Simulation summary

| Formula | Functional | Calculated lower sheet's gap [eV] | Calculated upper sheet's gap [eV] |
|---|---|---|---|
| SnSe2/MoxW1−xS2 (x = 0.25) van der Waals heterostructure | HSE06 with r2SCAN's spin-orbit shift | 2.048 | 1.452 |
| arsenene on Sb2Te3 | HSE06 with r2SCAN's spin-orbit shift | 0.718 | 2.117 |